DFT results

We ran transition-state theory on RPBE//r2SCAN+rVV10 on the etch step (*Si)2(*SiH)SiCl + Cl2(g) → (*Si)2SiCl2 + *SiHCl (Cl2 breaking the Si-Si dimer bond) on Si(100)-(2×1), with one H on each dimer atom (1.18 nm² cell) (remark: r2SCAN+rVV10 missed its lab check on barriers; a lower path may exist) and found that its log10 of the rate of crossing the barrier in s⁻¹ (from the gas at 1 Torr, per free site, 25 °C) is -8.8, its log10 of the rate of crossing the barrier in s⁻¹ (from the gas at 1 Torr, per free site, 250 °C) is -3.8 and its log10 of the rate of crossing the barrier in s⁻¹ (from the gas at 1 Torr, per free site, 600 °C) is -1.0.
When the etch step (*O)3Si(OH) + HF(g) → (*O)3SiF + H2O(g) (HF replacing OH) on amorphous SiO2 surface bearing 4.1 OH per square nanometre (at a site where one Si atom starts bonded to O at 1.60, O at 1.63, O at 1.64, O at 1.64 Å, 1.45 nm² cell) is calculated with transition-state theory on ωB97M-V//r2SCAN+rVV10 with a CCSD(T) cluster correction (remark: r2SCAN+rVV10 missed its lab check on barriers; one patch of a glass that a learned potential made; one site of one small amorphous model; the surface is metastable, as it has a lower form), the log10 of the rate of crossing the barrier in s⁻¹ (from the gas at 1 Torr, per free site, 25 °C) is -13.1, the log10 of the rate of crossing the barrier in s⁻¹ (from the gas at 1 Torr, per free site, 250 °C) is -6.4, the log10 of the rate of crossing the barrier in s⁻¹ (from the gas at 1 Torr, per free site, 600 °C) is -2.9, the log10 of the rate constant of crossing the barrier in s⁻¹ (from the adsorbed state, 25 °C) is -10.1, the log10 of the rate constant of crossing the barrier in s⁻¹ (from the adsorbed state, 250 °C) is -0.5 and the log10 of the rate constant of crossing the barrier in s⁻¹ (from the adsorbed state, 600 °C) is 4.7.
We ran transition-state theory on rev-vdW-DF2//r2SCAN+rVV10 on the reaction SiH2Cl2(g) → SiH2Cl* + Cl* (dissociative adsorption; SiH2Cl goes to the Si atom and Cl to the Ge atom) at neighbouring atoms of two dimers in one row (bare Si and bare Ge) on otherwise H-terminated Si(001)-(2×1) (2.36 nm² cell) (remark: r2SCAN+rVV10 missed its lab check on barriers) and found that its log10 of the rate of crossing the barrier in s⁻¹ (from the gas at 1 Torr, per free site, 400 °C) is 3.4, its log10 of the rate of crossing the barrier in s⁻¹ (from the gas at 1 Torr, per free site, 600 °C) is 3.0, its log10 of the rate of crossing the barrier in s⁻¹ (from the gas at 1 Torr, per free site, 800 °C) is 2.8 and its log10 of the rate of crossing the barrier in s⁻¹ (from the gas at 1 Torr, per free site, 1000 °C) is 2.7.
We ran transition-state theory on ωB97M-V//r2SCAN+rVV10 with a CCSD(T) cluster correction on the reaction Ge2H6(g) + H* → GeH3* + GeH4(g) (exchange with a surface group; the molecule's Ge atom gives one of its own H atoms to the leaving group, and takes the surface's) at a surface Ge atom on Ge(001)-(2×1)-H surface (2.56 nm² cell) (remark: not checked against measurements) and found that its log10 of the rate of crossing the barrier in s⁻¹ (from the gas at 1 Torr, per free site, 300 °C) is -8.7, its log10 of the rate of crossing the barrier in s⁻¹ (from the gas at 1 Torr, per free site, 400 °C) is -6.9, its log10 of the rate of crossing the barrier in s⁻¹ (from the gas at 1 Torr, per free site, 500 °C) is -5.6, its log10 of the rate constant of crossing the barrier in s⁻¹ (from the adsorbed state, 300 °C) is -1.8, its log10 of the rate constant of crossing the barrier in s⁻¹ (from the adsorbed state, 400 °C) is 0.5 and its log10 of the rate constant of crossing the barrier in s⁻¹ (from the adsorbed state, 500 °C) is 2.3.
When the etch step CH3Cl(g) → CH3 (on 1 O) + Cl (on 1 Sn) (CH3Cl breaking its C-Cl bond) on bare SnO2 rutile (110) (1.29 nm² cell) is calculated with transition-state theory on HSE06-D3(BJ)//r2SCAN+rVV10 (remark: not checked against measurements; sensitive to the slab's thickness), the log10 of the rate of crossing the barrier in s⁻¹ (from the gas at 1 Torr, per free site, 250 °C) is -2.5, the log10 of the rate of crossing the barrier in s⁻¹ (from the gas at 1 Torr, per free site, 600 °C) is -0.7, the log10 of the rate constant of crossing the barrier in s⁻¹ (from the adsorbed state, 25 °C) is -10.2, the log10 of the rate constant of crossing the barrier in s⁻¹ (from the adsorbed state, 250 °C) is -0.8 and the log10 of the rate constant of crossing the barrier in s⁻¹ (from the adsorbed state, 600 °C) is 4.3.
When the etch step (*N)2SiF2 + HF(g) → (*N)SiF3 + *NH (HF breaking the Si-N back bond; once the site has reacted with 1 HF; the site also has a dative bond to *NH2) on β-Si3N4(0001) slab covered with 6.0 F/nm² and 6.0 NH/nm² (1.50 nm² cell) is calculated with transition-state theory on RPBE//r2SCAN+rVV10 (remark: r2SCAN+rVV10 missed its lab check on barriers), the log10 of the rate of crossing the barrier in s⁻¹ (from the gas at 1 Torr, per free site, 25 °C) is -18.5, the log10 of the rate of crossing the barrier in s⁻¹ (from the gas at 1 Torr, per free site, 250 °C) is -9.6 and the log10 of the rate of crossing the barrier in s⁻¹ (from the gas at 1 Torr, per free site, 600 °C) is -4.8.
When the etch step CF4(g) → CF3 (on 1 Ga and 1 N) + F (on 1 Ga) (CF4 breaking its C-F bond) on bare GaN(10-10) (0.99 nm² cell) is calculated with transition-state theory on RPBE//r2SCAN+rVV10 (remark: not checked against measurements), the log10 of the rate of crossing the barrier in s⁻¹ (from the gas at 1 Torr, per free site, 25 °C) is -31.5, the log10 of the rate of crossing the barrier in s⁻¹ (from the gas at 1 Torr, per free site, 250 °C) is -16.9 and the log10 of the rate of crossing the barrier in s⁻¹ (from the gas at 1 Torr, per free site, 600 °C) is -8.9.
We ran transition-state theory on r2SCAN+rVV10 on the reaction AsH3(g) → AsH2* + H* (dissociative adsorption) at the two atoms of one dimer (bare Si and bare Si) on clean Si0.25Ge0.75(001)-2×1 (2.51 nm² cell) (remark: this method missed its lab check on barriers; one random arrangement of the alloy) and found that its log10 of the rate of crossing the barrier in s⁻¹ (from the gas at 1 Torr, per free site, 500 °C) is 4.5, its log10 of the rate constant of crossing the barrier in s⁻¹ (from the adsorbed state, 300 °C) is 7.5, its log10 of the rate constant of crossing the barrier in s⁻¹ (from the adsorbed state, 400 °C) is 8.2 and its log10 of the rate constant of crossing the barrier in s⁻¹ (from the adsorbed state, 500 °C) is 8.8.
We ran transition-state theory on RPBE//r2SCAN+rVV10 on the reaction Ge2H6(g) → GeH3* + GeH3* (dissociative adsorption) at the two atoms of one dimer (bare Si and bare Si) on Si(001)-(2×1) with H on the surrounding sites and one C atom in the nearest non-bonded equivalent top-layer site (2.36 nm² cell) (remark: r2SCAN+rVV10 missed its lab check on barriers; a lower path may exist) and found that its log10 of the rate of crossing the barrier in s⁻¹ (from the gas at 1 Torr, per free site, 400 °C) is -2.5, its log10 of the rate of crossing the barrier in s⁻¹ (from the gas at 1 Torr, per free site, 600 °C) is -1.5, its log10 of the rate of crossing the barrier in s⁻¹ (from the gas at 1 Torr, per free site, 800 °C) is -0.8 and its log10 of the rate of crossing the barrier in s⁻¹ (from the gas at 1 Torr, per free site, 1000 °C) is -0.3.